Simulation summary

With r2SCAN with a full core hole, we obtain for an O atom (of a hydroxyl; neighbours Ga at 1.87 Å (which has 4 O), In at 2.21 Å (6 O); H at 0.964 Å; 0.96 Å from the defect) at interstitial H (charge +1; as a hydroxyl; nearest metals Ga at 2.4 Å, In at 2.7 Å, Ga at 3.3 Å, Zn at 3.5 Å and Ga at 3.7 Å) in amorphous InGaZnO4 of low density (4.75 g/cm³) (1 eV broadening, energy scale calibrated to ZnO's measured peak) (remark: such values missed their lab check; a learned potential made the glass) an O K-edge XANES onset energy at σ = 0.25 Mb of 533.77 eV, a centroid energy of the O K-edge absorption spectrum between 528 and 548 eV of 539.25 eV, a X-ray absorption peak energy Ep (O K edge, 1st of 2 peaks) of 535.8 eV and an O K-edge XAS peak position (peak 2 of 2) of 540.5 eV.
With LAK with a full core hole on r2SCAN geometries, we obtain for an O atom (neighbours Ga at 1.84 Å (which has 4 O), In at 2.13 Å (5 O), In at 2.15 Å (5 O); 2.36 Å from the defect) at an O vacancy (charge 0; the missing O was bonded to 1 In, 1 Ga and 2 Zn; nearest metals Zn at 1.6 Å, Zn at 1.6 Å, In at 2.0 Å, Ga at 2.3 Å and Zn at 3.3 Å) in amorphous oxide with a metal composition of In:Ga:Zn = 2:1:3 (spectrum broadened by 1 eV, photon energies calibrated using the experimental ZnO peak) (remark: such values missed their lab check; a learned potential made the glass) an O K-edge XANES onset energy at σ = 0.25 Mb of 531.80 eV, a centroid energy of the O K-edge absorption spectrum between 528 and 548 eV of 538.38 eV and a photon energy at the only peak of the oxygen K-edge X-ray absorption spectrum of 534.6 eV.